PF₃ (space group R3̄, #148), element: P by the Bethe-Salpeter equation for an X-ray absorption spectrum (on r²SCAN's bands) => Bethe–Salpeter P 1s photoabsorption cross section at the lowest-energy peak 1.24 Mb
PClF₄ (space group Cmcm, #63) by the Bethe-Salpeter equation for an X-ray absorption spectrum (on r²SCAN's bands) => Bethe–Salpeter P 1s photoabsorption cross section at the lowest-energy peak 0.74 Mb
SiPOF₅ (space group Cm, #8) by the Bethe-Salpeter equation for an X-ray absorption spectrum (on r²SCAN's bands) => Bethe–Salpeter P 1s photoabsorption cross section at the lowest-energy peak 1.15 Mb